Computed values

Q: What does r²SCAN+rVV10 give for (Nd, Al) co-substituted perovskite CaTiO3 (2 Nd on Ca sites and 2 Al on Ti sites per 8 formula units) (one quasi-random cell, stress-free, space group Pm) (remark: not checked against measurements)?
A: The average distance from Nd to its bonded neighbors is 2.502 Å, the minimum Nd bond distance d_min is 2.352 Å, the ECoN(Nd) is 8.5, the largest deviation of Nd from its ideal lattice site is 0.20 Å, the average distance from Ca to its bonded neighbors is 2.494 Å and the minimum Ca bond distance d_min is 2.330 Å.